Calculated properties

crystal  space group  method  result
Cs5LiAs2  #194  r2SCAN+rVV10  ΔEf -0.52 eV/atom
BaMg2V2O8  I41/acd  r2SCAN  Vzz at the Ba nucleus -1.07 ×10²¹ V/m²; barium electric field gradient (EFG) asymmetry parameter 0.00; Ba quadrupolar coupling constant CQ (absolute value) 6.12 MHz; highest nuclear quadrupole resonance frequency of barium 3.06 MHz; Vzz at the Mg nucleus -0.72 ×10²¹ V/m²; magnesium electric field gradient (EFG) asymmetry parameter 0.63